[r2SCAN] HfTiBi in Pnma, (001) face, 9.1 Å film: mean distance to the nearest neighbour = 2.911 Å, distance between the film's outermost nuclei = 7.837 Å, shortest distance between two atoms = 2.872 Å
[SevenNet-0 (machine-learned potential)] MgScNO in P4/mmm, neutral V_{N}, 32-atom cell, from the pure elements: formation energy = 4.00 eV
[HSE06] NaAlSe2 in I4/mcm, (100) surface, 3.8 Å film: theoretical smallest direct gap = 3.891 eV
[HSE06] Ag4CuIn in P4/mmm, (110) face, 4.2 Å film: theoretical band gap = 0.00 eV